Computed values

With DFT (LDA), we obtain for ordered Ta1.5Nb0.5O5 (space group Pm, No. 6) ((001)-plane biaxial strain: +3.6%) a strain energy per atom of 6.810 meV/atom and a mean biaxial stress (tension positive) of 1.543 GPa. With DFT-PBEsol, we obtain for ordered Hg0.8Zn0.2Se (space group R3m, No. 160) (+2% uniaxial deformation along [0001]) a strain energy per atom of 2.191 meV/atom and a uniaxial stress (tension positive) of 1.302 GPa.